compound; system; theory; Eckart tunneling factor at the highest transition state (100 °C); Eckart tunneling factor at the highest transition state (200 °C); Eckart tunneling factor at the highest transition state (300 °C); Eckart tunneling factor at the highest transition state (400 °C)
gas-phase protolysis of the Rh–Cp bond in Rh(CH2CHCHCH2)Cp by PH₃, giving Rh(CH₂CHCHCH₂)(PH₂) + CpH; -; ωB97M-V//ωB97X-D3(BJ); 1; 1; 1; 1
gas-phase abstraction Rh(Me-amd)(CO)₂ + NH₂ → Rh(CH₃NC(CH₃)NCH₂)(CO)₂ + NH₃; Me-amd: N,N'-dimethylacetamidinate; ωB97M-V//ωB97X-D3(BJ); 1; 1; 1; 1
GaH(CH₃)₂ + H₂ → GaH₂(CH₃) + CH₄ (gas-phase protonolysis); -; ωB97M-V//ωB97X-D3(BJ); 7.2; 2.9; 2; 1.6
Ta(CH₃)₃ClF + HF → Ta(CH₃)₃F₂ + HCl (gas-phase protonolysis); -; ωB97M-V//ωB97X-D3(BJ); 1; 1; 1; 1